DFT results

Task: estimate the DFT (r2SCAN) result for PdCuCsF6 (space group C2/c, monoclinic).
Answer: calculated density 4.73 g cm⁻³ and E_coh 3.57 eV per atom

Q: What does DFT (PBE) give for PbCdCa2 (space group Fm-3m, cubic)?
A: The calculated density is 5.62 g cm⁻³, the E_hull (compound itself excluded from the hull) is -40 meV atom⁻¹, the E_coh is 2.39 eV per atom and the total DOS at the Fermi energy is 0.20 per eV per atom.

Task: estimate the DFT (r2SCAN) result for ZnNbTi (space group P63/mmc, hexagonal).
Answer: calculated density 7.06 g cm⁻³, E_hull (compound itself excluded from the hull) 57 meV atom⁻¹, E_coh 4.31 eV per atom and total DOS at the Fermi energy 1.17 per eV per atom

Q: What does r²SCAN+rVV10 give for ZrCl3 (space group P6322)?
A: The calculated density is 3.32 g cm⁻³, the E_hull (compound itself excluded from the hull) is 108 meV atom⁻¹, the E_coh is 4.49 eV per atom and the total DOS at the Fermi energy is 0.36 per eV per atom.
Measurements on ZrCl3 (phase not stated) find a density of 3 g/cm³ (291 K).

Task: estimate the DFT (PBE) result for MgGd2Na2S5 (space group Cmcm, orthorhombic).
Answer: calculated density 3.70 g cm⁻³ and E_coh 4.33 eV per atom

Task: estimate the DFT (r2SCAN) result for Pt3KP (space group P4/nmm, tetragonal).
Answer: calculated density 12.04 g cm⁻³, E_coh 4.70 eV per atom and total DOS at the Fermi energy 0.22 per eV per atom

Q: What does DFT (r2SCAN) give for Co3Ni (space group Pm-3m)?
A: The calculated density is 9.14 g cm⁻³, the E_hull (compound itself excluded from the hull) is 14 meV atom⁻¹, the E_coh is 4.72 eV per atom and the total DOS at the Fermi energy is 0.73 per eV per atom.

Q: What does r²SCAN+rVV10 give for RuOF3 (space group I4/m)?
A: The calculated density is 4.67 g cm⁻³, the E_hull (compound itself excluded from the hull) is 10 meV atom⁻¹ and the E_coh is 4.13 eV per atom.

Q: What does r²SCAN+D3 give for Lu2C3N6 (space group R32, rhombohedral)?
A: The calculated density is 4.73 g cm⁻³ and the E_hull (compound itself excluded from the hull) is 47 meV atom⁻¹.

Task: estimate the r²SCAN+rVV10 result for LuTlSe2 (space group R-3m, rhombohedral).
Answer: calculated density 8.09 g cm⁻³ and E_hull (compound itself excluded from the hull) -74 meV atom⁻¹

Q: What does r²SCAN+U give for V3KO5 (space group P21, monoclinic)?
A: The calculated density is 4.23 g cm⁻³ and the E_hull (compound itself excluded from the hull) is 35 meV atom⁻¹.

Task: estimate the DFT (r2SCAN) result for Tl3As (space group Pm-3m, cubic).
Answer: calculated density 10.25 g cm⁻³, E_coh 2.19 eV per atom and total DOS at the Fermi energy 0.615 per eV per atom

Q: What does DFT (PBEsol) give for RhPdO4 (space group Pmmm, orthorhombic)?
A: The calculated density is 7.26 g cm⁻³ and the total DOS at the Fermi energy is 0.77 per eV per atom.

Task: estimate the DFT (r2SCAN) result for PtNaAs (space group I41md, tetragonal).
Answer: calculated density 7.65 g cm⁻³, E_coh 3.74 eV per atom and total DOS at the Fermi energy 0.29 per eV per atom

Q: What does DFT (r2SCAN) give for Y4Ba3O9 (space group R3, rhombohedral)?
A: The calculated density is 5.55 g cm⁻³ and the E_coh is 6.48 eV per atom.

Task: estimate the DFT (r2SCAN) result for ZrCuCl6 (space group C2, monoclinic).
Answer: calculated density 2.83 g cm⁻³, E_hull (compound itself excluded from the hull) 14 meV atom⁻¹ and E_coh 3.75 eV per atom

Task: estimate the PBE+U result for Rb2NaMnCl6 (space group P21/c).
Answer: calculated density 2.69 g cm⁻³

Task: estimate the DFT (r2SCAN) result for BaRa2PoO6 (space group C2/m, monoclinic).
Answer: calculated density 7.96 g cm⁻³ and E_coh 4.63 eV per atom

Task: estimate the DFT (r2SCAN) result for V4Mn3Cu (space group Im-3m) (no spin).
Answer: calculated density 7.56 g cm⁻³, E_coh 4.04 eV per atom and total DOS at the Fermi energy 0.46 per eV per atom

Q: What does r²SCAN+rVV10 give for NdBr2F (space group P63/mmc, hexagonal)?
A: The calculated density is 5.25 g cm⁻³ and the E_hull (compound itself excluded from the hull) is -16 meV atom⁻¹.

Task: estimate the DFT (r2SCAN) result for LiLaS2 (space group P212121).
Answer: calculated density 3.57 g cm⁻³ and E_coh 4.93 eV per atom

Task: estimate the r²SCAN+rVV10 result for Mg2Sr2LiAs3 (space group P63/mmc, hexagonal).
Answer: calculated density 3.89 g cm⁻³, E_hull (compound itself excluded from the hull) 1 meV atom⁻¹ and E_coh 3.47 eV per atom

Task: estimate the DFT (r2SCAN) result for ZrCs2F6 (space group Fm-3m, cubic).
Answer: calculated density 3.97 g cm⁻³, E_hull (compound itself excluded from the hull) 35 meV atom⁻¹ and E_coh 5.03 eV per atom

Q: What does DFT (r2SCAN) give for Be3Re5Hf4 (space group P63/mmc, hexagonal)?
A: The calculated density is 14.67 g cm⁻³, the E_coh is 6.54 eV per atom and the total DOS at the Fermi energy is 0.55 per eV per atom.

Task: estimate the DFT (PBE) result for Al2Be3C3 (space group P63mc, hexagonal).
Answer: calculated density 2.72 g cm⁻³ and E_coh 5.32 eV per atom

Q: What does DFT (r2SCAN) give for Ba2AlTaO6 (space group Fm-3m)?
A: The calculated density is 7.58 g cm⁻³ and the E_hull (compound itself excluded from the hull) is 0 meV atom⁻¹.

Task: estimate the r²SCAN+rVV10 result for (CH6N3)(BF4) (space group R3m, rhombohedral).
Answer: calculated density 1.89 g cm⁻³, E_hull (compound itself excluded from the hull) 6 meV atom⁻¹ and E_coh 4.41 eV per atom

Q: What does r²SCAN+rVV10 give for InO3H3 (space group Cm, monoclinic)?
A: The calculated density is 4.06 g cm⁻³, the E_hull (compound itself excluded from the hull) is 79 meV atom⁻¹ and the E_coh is 3.93 eV per atom.
As measured, InO3H3 (Im-3) has a density of 4.4 g/cm³.

Q: What does r²SCAN+rVV10 give for SnPbAg2I6 (space group R3, rhombohedral)?
A: The calculated density is 5.71 g cm⁻³, the E_hull (compound itself excluded from the hull) is 23 meV atom⁻¹ and the E_coh is 2.62 eV per atom.

Q: What does DFT (r2SCAN) give for eta-Mn3N2?
A: The calculated density is 6.05 g cm⁻³, the E_coh is 4.44 eV per atom and the total DOS at the Fermi energy is 0.281 per eV per atom.

Q: What does DFT (r2SCAN) give for ReHfBa2O6 (space group P4/mmm, tetragonal)?
A: The calculated density is 8.79 g cm⁻³, the E_hull (compound itself excluded from the hull) is 24 meV atom⁻¹ and the E_coh is 6.48 eV per atom.

Q: What does r²SCAN+rVV10 give for HfPbO3 (space group Pnma, orthorhombic)?
A: The calculated density is 9.85 g cm⁻³ and the E_coh is 6.38 eV per atom.